DFT results

ordered Si$_{0.75}$Ge$_{0.25}$ (P$\bar{4}$m2), neutral Cu at an interstitial site, periodic cell with 32 atoms
functional: r2SCAN meta-GGA
largest displacement of a host atom: 0.048 Å

Bi4TeSe5 (R3m)
functional: PBE+D3(BJ)
mean atomic volume: 29.0 Å3/atom

MgSiO3 (P-1), Al substituting for Mg, 1 in 6
functional: DFT (PBE)
a-axis length: 2.975 Å
unit-cell parameter b: 5.557 Å
c-axis length: 6.480 Å
average nearest-neighbor distance at the 6-coordinate dopant site: 1.980 Å
per-atom volume change ΔV/V$_{0}$: -0.802 %

Cu3Au-type Pt$_{3}$Cd, substitutional Ga impurity at the Cd site, on 1 of 8 sublattice sites
functional: r2SCAN meta-GGA
energy of substitution: -0.78 eV